DFT results

crystal & system & method & remark & integrated IR absorption intensity per cell, polarised along the surface normal [km/mol] \\
\hline
hydroxylated monoclinic HfO$_2$(001) (bridging OH density 7.6 nm⁻²) & band of the O-H stretch of OH bonded to two Hf and Mo (one mode per cell) at the reacting site before the step O-H* + O-MoO2Cl* → (O)2MoO2* + HCl (earlier: MoO2Cl2 binds at O-H and loses Cl as HCl), simulation cell of 1.1 nm² & r2SCAN+rVV10 & not checked against measurements & 6.2 \\